DFT results

LaOsGe3 [I4mm] (r2SCAN structure) was studied in HSE06, where its product ρλ of resistivity and mean free path (constant mean free path, along a) equals 26.7 ×10⁻¹⁶ Ω m², its product ρλ of resistivity and mean free path (constant mean free path, along c) equals 14.0 ×10⁻¹⁶ Ω m² and its product ρλ of resistivity and mean free path (constant mean free path, from the conductivity's mean over directions) equals 20.5 ×10⁻¹⁶ Ω m².
The reaction RuO4 → RuO3* + O* at a full inhibitor layer of trimethoxy(phenyl)silane (bound by SiPh(OMe)3 → SiC8H11O2* + CH3O*; 1.1 per nm²), less one molecule per cell, on clean TiN(100) surface (surface cell area 1.78 nm²) was studied in r2SCAN+rVV10 (remark: an unconfirmed saddle; other bonds change too), where its Bader charge of the reacting Ti atom at the transition state equals 1.93 e, its Bader charge of the reacting Ru atom at the transition state equals 1.04 e and its Bader charge of the reacting O atom at the transition state equals -1.10 e.